When the N(O)–H(i) pair in cubic Y2O3 is calculated with HSE06 (remark: the host may rearrange around N_O–H_i(+5); N_O–H_i(+5) may not be converged), the binding energy Eb (N(O)⁴⁺ + H(i)⁺ -> (N(O)–H(i))⁵⁺, isolated defects minus complex) is -1.09 eV.
When the Al(Ga)–Al(Ga) pair in beta-Ga2O3 is calculated with HSE06 (remark: shallow levels aren't counted), the only stable charge state is 0 e.
When CrPoBr [P3m1] is calculated with HSE06, the calculated energy band gap of an isolated layer is 0.63 eV.
We ran HSE06 on ordered SnSe0.5S1.5 [R-3m] and found that its calculated energy band gap of an isolated layer is 2.05 eV.
We ran r²SCAN on the (010) surface of Cu2SiS3 [Cmc21] (ending in Cu2SiS3 over Cu2SiS3) and found that its outward displacement of the outermost S atoms relative to the slab centre is 0.11 Å, its outward displacement of the outermost Si atoms relative to the slab centre is -0.74 Å and its outward displacement of the outermost Cu atoms relative to the slab centre is -0.61 Å.
When the (010) surface of LiGaCl4 [P21/c] (ending in Li over Cl, from the bulk band edges) is calculated with r²SCAN, the EA is 3.09 eV.
When the CaAgAs(11-21) surface [P-62m] (AgAs-terminated, with Ca beneath and, on the other side, terminated by 2 As, with 2 Ca beneath) is calculated with r²SCAN, the averaged surface energy E_surf is 0.83 J m⁻² and the isotropic part of the mean tensile surface stress is 0.6 N/m.
When the ZrNiGa2(100) surface [I4mm] (ZrNi-terminated, with 2 Zr beneath) is calculated with r²SCAN, the outward displacement of the outermost Zr atoms relative to the slab centre is -0.29 Å and the outward displacement of the outermost Ni atoms relative to the slab centre is -0.17 Å.